amorphous 2:3:1 indium-gallium-zinc oxide, O atom (bonded to 2 Ga and 1 Zn; 2.01 Å from the defect) at interstitial H (charge +1; as a hydroxyl; nearest metals Zn at 2.3 Å, Ga at 2.6 Å, In at 2.6 Å, In at 2.7 Å and Ga at 2.9 Å); r2SCAN (remark: not checked against measurements; a learned potential made the glass; without the cell's charged background, about 0.2 eV higher per unit of positive charge; with the core hole its sign may differ); initial-state O 1s core-level shift (CLS) from the mean O binding energy in the defect-free film 0.32 eV; initial-state O 1s core-level binding energy shift relative to the same atom in the defect-free structure 0.13 eV
a-InZnO (In:Zn = 2:1), O atom (bonded to 3 In and 1 Zn; to 2 In and 1 Zn without the defect; 2.68 Å from the defect) at an O vacancy holding two H (charge 0; as two H on metals; the missing O was bonded to 2 In and 2 Zn; nearest metals Zn at 2.1 Å, In at 2.3 Å, In at 2.5 Å, In at 3.0 Å and Zn at 3.3 Å); r2SCAN (remark: not checked against measurements; a learned potential made the glass; includes a lasting rearrangement of the glass; with the core hole its sign may differ); initial-state O 1s core-level shift (CLS) from the mean O binding energy in the defect-free film -0.19 eV; initial-state O 1s core-level binding energy shift relative to the same atom in the defect-free structure -0.07 eV
a-InGaO (In:Ga = 2:1), O atom (bonded to 3 In and 1 Ga; 2.87 Å from the defect) at an O vacancy holding one H (charge -1; as H on metal; the missing O was bonded to 3 In and 1 Ga; nearest metals In at 1.9 Å, Ga at 2.1 Å, In at 2.1 Å, In at 2.6 Å and In at 3.3 Å); r2SCAN (remark: not checked against measurements; a learned potential made the glass; the structure isn't a minimum in HSE06; it may ionize in a larger cell; metals trap two of the electrons, and in HSE06 such forms are almost never as stable as charge +1; without the cell's charged background, about 0.2 eV higher per unit of positive charge; with the core hole its sign may differ); initial-state O 1s core-level shift (CLS) from the mean O binding energy in the defect-free film -0.01 eV; initial-state O 1s core-level binding energy shift relative to the same atom in the defect-free structure -0.39 eV
glassy InGaZnO$_{4}$, O atom (bonded to 2 In and 1 Ga; 3.43 Å from the defect) at interstitial H (charge +1; as a hydroxyl; nearest metals Ga at 2.5 Å, Ga at 2.5 Å, In at 2.8 Å, In at 2.8 Å and Ga at 3.2 Å); r2SCAN (remark: not checked against measurements; a learned potential made the glass; includes a lasting rearrangement of the glass; without the cell's charged background, about 0.2 eV higher per unit of positive charge; with the core hole its sign may differ); initial-state O 1s core-level shift (CLS) from the mean O binding energy in the defect-free film -0.57 eV; initial-state O 1s core-level binding energy shift relative to the same atom in the defect-free structure -0.20 eV
amorphous In-Ga oxide (In:Ga = 1:5), O atom (bonded to 3 Ga; 3.33 Å from the defect) at an O vacancy (charge +2; the missing O was bonded to 3 Ga; nearest metals Ga at 1.9 Å, Ga at 1.9 Å, Ga at 2.0 Å, Ga at 3.5 Å and Ga at 3.6 Å); r2SCAN (remark: not checked against measurements; a learned potential made the glass; without the cell's charged background, about 0.2 eV higher per unit of positive charge; with the core hole its sign may differ); initial-state O 1s core-level shift (CLS) from the mean O binding energy in the defect-free film 0.13 eV; initial-state O 1s core-level binding energy shift relative to the same atom in the defect-free structure -0.01 eV
amorphous 3:2:1 indium-gallium-zinc oxide, O atom (bonded to 2 In and 1 Ga; 3.47 Å from the defect) at an O vacancy (charge 0; the missing O was bonded to 1 In, 1 Ga and 2 Zn; nearest metals Ga at 1.7 Å, Zn at 2.0 Å, In at 2.4 Å, Zn at 2.5 Å and Ga at 3.2 Å); r2SCAN (remark: not checked against measurements; a learned potential made the glass; with the core hole its sign may differ); initial-state O 1s core-level shift (CLS) from the mean O binding energy in the defect-free film -0.34 eV; initial-state O 1s core-level binding energy shift relative to the same atom in the defect-free structure -0.42 eV
a-GaZnO (Ga:Zn = 1:2), O atom (bonded to 4 Zn; 3.81 Å from the defect) at an O vacancy holding two H (charge +2; as one H on metal and a hydroxyl; the missing O was bonded to 4 Zn; nearest metals Zn at 1.8 Å, Zn at 1.9 Å, Zn at 2.1 Å, Zn at 2.4 Å and Zn at 3.4 Å); r2SCAN (remark: not checked against measurements; a learned potential made the glass; without the cell's charged background, about 0.2 eV higher per unit of positive charge; with the core hole its sign may differ); initial-state O 1s core-level shift (CLS) from the mean O binding energy in the defect-free film 0.16 eV; initial-state O 1s core-level binding energy shift relative to the same atom in the defect-free structure 0.13 eV
amorphous 1:4:1 indium-gallium-zinc oxide, O atom (bonded to 2 Ga and 1 Zn; 3.03 Å from the defect) at an O vacancy holding two H (charge +2; as one H on metal and a hydroxyl; the missing O was bonded to 1 In, 1 Ga and 2 Zn; nearest metals Zn at 1.9 Å, Zn at 2.0 Å, Ga at 2.2 Å, In at 2.4 Å and Ga at 3.5 Å); r2SCAN (remark: not checked against measurements; a learned potential made the glass; the structure isn't a minimum in HSE06; without the cell's charged background, about 0.2 eV higher per unit of positive charge; with the core hole its sign may differ); initial-state O 1s core-level shift (CLS) from the mean O binding energy in the defect-free film 0.21 eV; initial-state O 1s core-level binding energy shift relative to the same atom in the defect-free structure 0.12 eV